1. SiO<sub>2</sub> (amorphous, Si-CH<sub>3</sub> surface density 4.1/nm²), reaction Mo(CO)6 → Mo(CO)5* + CO, 1.45 nm² slab cell, gas phase at 10 Pa: transition-state theory on ωB97M-V//r2SCAN+rVV10 (remark: r2SCAN+rVV10 missed its lab check on sticking probabilities; may include the release of crowding strain; one patch of a glass that a learned potential made; the slab may have a lower form) Arrhenius activation energy for reaction from the adsorbed state (250 °C) 1.23 eV, log10 of the rate constant from the adsorbed state in s⁻¹ at 250 °C 1.9, log10(k<sub>rev</sub>/s⁻¹) at 250 °C 8.7, log10 of the probability of reaction per gas-surface collision at 250 °C -10.2
2. amorphous Si<sub>3</sub>N<sub>4</sub> film surface with NH<sub>2</sub> and NH site densities of 4.3 and 4.3 nm⁻², respectively, reaction N-H* + BCl3 → N-BCl2* + HCl, 1.16 nm² slab cell, gas phase at 10 Pa: transition-state theory on HSE06-D3(BJ)//r2SCAN+rVV10 (remark: r2SCAN+rVV10 missed its lab check on sticking probabilities; includes a surface proton's move; its edge-sharing tetrahedra may be unusually reactive; one patch of a glass that a learned potential made; the slab has a lower form) Arrhenius activation energy for reaction from the adsorbed state (250 °C) 0.47 eV, log10 of the rate constant from the adsorbed state in s⁻¹ at 250 °C 7.5
3. amorphous HfO<sub>2</sub> with 6.7 OH per 100 Å² of surface, reaction O-H* + SiMe2(NMe2)2 → O-SiMe2(NMe2)* + HNMe2 (SiMe2(NMe2)2 = bis(dimethylamino)dimethylsilane), 1.19 nm² slab cell, gas phase at 10 Pa: transition-state theory on optB88-vdW//r2SCAN+rVV10 (remark: r2SCAN+rVV10 missed its lab check on sticking probabilities; one patch of a glass that a learned potential made) Arrhenius activation energy for reaction from the adsorbed state (250 °C) 0.63 eV, log10 of the rate constant from the adsorbed state in s⁻¹ at 250 °C 4.9, log10(k<sub>rev</sub>/s⁻¹) at 250 °C 2.1, log10 of the probability of reaction per gas-surface collision at 250 °C -4.1
4. amorphous Al<sub>2</sub>O<sub>3</sub> with 7.2 OH per 100 Å² of surface, reaction [C2H3O2]* + MoOCl4 → Cl* + [C2H3O2]MoOCl3* at a full inhibitor layer of acetic acid (bound by AcOH + OH* → C2H3O2* + H2O; 5.4 per nm²), 1.11 nm² slab cell, gas phase at 10 Pa: transition-state theory on r2SCAN+rVV10 (remark: not checked against measurements; an unconfirmed saddle; one patch of a glass that a learned potential made; other bonds change too; the reference layer relaxed to a lower form; the slab has a lower form; with estimated vibrations) Arrhenius activation energy for reaction from the adsorbed state (400 °C) 2.16 eV, log10 of the first-order pre-exponential factor for reaction of the adsorbed species in s⁻¹ at 400 °C 13.2, log10 of the rate constant from the adsorbed state in s⁻¹ at 400 °C -3.0, log10(k<sub>rev</sub>/s⁻¹) at 400 °C 7.4, log10 of the forward turnover frequency in s⁻¹ at 400 °C, neglecting the reverse reaction -9.1
5. H-passivated Si(100)-2×1 with each dimer atom bonded to one H, reaction [C4H10O3P]* + Ru(tmm)(CO)3 → [C4H10O3P]Ru(tmm)(CO)2* + CO (Ru(tmm)(CO)3 = tricarbonyl(trimethylenemethane)ruthenium) at a full inhibitor layer of butylphosphonic acid (bound by BuPO3H2 + H* → PC4H10O3* + H2; 5.1 per nm²), less one molecule per cell,, 1.18 nm² slab cell, gas phase at 10 Pa: transition-state theory on optB88-vdW//r2SCAN+rVV10 (remark: not checked against measurements; from a constrained structure, not a true saddle; with estimated vibrations) Arrhenius activation energy for reaction from the adsorbed state (250 °C) 2.20 eV, log10 of the rate constant from the adsorbed state in s⁻¹ at 250 °C -6.8, log10(k<sub>rev</sub>/s⁻¹) at 250 °C 10.6, log10 of the probability of reaction per gas-surface collision at 250 °C -17.8
6. pristine Ru(0001), reaction HfCp(NMe2)3 → C11H22HfN3* + H* (by C-H scission; HfCp(NMe2)3 = (cyclopentadienyl)tris(dimethylamido)hafnium) at a full inhibitor layer of 2,2,6,6-tetramethyl-3,5-heptanedione (enol) (bound by Hthd → C11H19O2* + ½ H2; 1.9 per nm²), less one molecule per cell,, 1.57 nm² slab cell, gas phase at 10 Pa: transition-state theory on optB88-vdW//r2SCAN+rVV10 (remark: not checked against measurements; the inhibitors move aside, over an unknown barrier; with estimated vibrations) Arrhenius activation energy for reaction from the adsorbed state (250 °C) 0.77 eV, log10 of the rate constant from the adsorbed state in s⁻¹ at 250 °C 5.7, log10(k<sub>rev</sub>/s⁻¹) at 250 °C 4.2, log10 of the probability of reaction per gas-surface collision at 250 °C 0.0
7. bare W(110), reaction [C2H5O]* + HfI4 → I* + [C2H5O]HfI3 at a full inhibitor layer of ethanol (bound by EtOH → C2H5O* + ½ H2; 6.7 per nm²), 1.48 nm² cell, gas at 10 Pa: transition-state theory on r2SCAN+rVV10 (remark: not checked against measurements; a lower path may exist; from a constrained structure, not a true saddle; with estimated vibrations) Arrhenius activation energy for reaction from the adsorbed state (250 °C) 0.53 eV, log10 of the first-order pre-exponential factor for reaction of the adsorbed species in s⁻¹ at 250 °C 12.1, log10 of the rate constant from the adsorbed state in s⁻¹ at 250 °C 7.0, log10(k<sub>rev</sub>/s⁻¹) at 250 °C 5.6, log10 of the probability of reaction per gas-surface collision at 250 °C -5.9
8. pristine Cu(111), reaction RuO4 → RuO3* + O* at a full inhibitor layer of methanethiol (bound by MeSH → CH3S* + ½ H2; 6.1 per nm²), less one molecule per cell,, 1.48 nm² slab cell, gas phase at 10 Pa: transition-state theory on r2SCAN+rVV10 (remark: not checked against measurements; an unconfirmed saddle; the inhibitors move aside, over an unknown barrier; with estimated vibrations) Arrhenius activation energy for reaction from the adsorbed state (250 °C) 0.71 eV, log10 of the first-order pre-exponential factor for reaction of the adsorbed species in s⁻¹ at 250 °C 13.2, log10 of the rate constant from the adsorbed state in s⁻¹ at 250 °C 6.3, log10(k<sub>rev</sub>/s⁻¹) at 250 °C 11.5, log10 of the forward turnover frequency in s⁻¹ at 250 °C, neglecting the reverse reaction 4.3
9. bare TiN(100) surface, reaction SiMe2(nBu)(NMe2) → C8H20NSi* + H* (by C-H scission, on the surface's metal atoms; SiMe2(nBu)(NMe2) = butyl(dimethylamino)dimethylsilane), 1.16 nm² slab cell, gas phase at 10 Pa: transition-state theory on rev-vdW-DF2//r2SCAN+rVV10 (remark: this method missed its lab check on sticking probabilities; crowded by its periodic images) Arrhenius activation energy for reaction from the adsorbed state (250 °C) 1.38 eV, log10 of the rate constant from the adsorbed state in s⁻¹ at 250 °C -1.0, log10(k<sub>rev</sub>/s⁻¹) at 250 °C 2.5, log10 of the probability of reaction per gas-surface collision at 250 °C -10.3